Simulation summary

Within TASK, interstitial H near the a-HfO2/a-Al2O3 interface (within amorphous Al2O3, 1.1 Å off interface 1, attached to 1 O in charge state q = +1, to 1 Al and 1 Hf in charge state q = -1) (remark: one site in one model; its depth differs with its charge; the same calculation in HSE06 missed its lab check) is found to have a defect level (+1/-1) above E_V of a-HfO2 of 2.96 eV.
Within r²SCAN, N-on-O substitutional defect near the amorphous HfO2/amorphous SiO2 heterointerface (3-coordinated site (all Hf) in amorphous HfO2, 1.3 Å away from interface 1) (remark: one site in one model; a metastable level in HSE06; a nearby site is lower; a lower state of another sort isn't counted; includes a wider rearrangement of the stack; not converged with the cell's size; an unsure charge correction; the same calculation in HSE06 missed its lab check) is found to have a defect level (+5/+4) above E_V of a-HfO2 of 1.24 eV and a defect level (+4/+3) above E_V of a-HfO2 of 0.73 eV.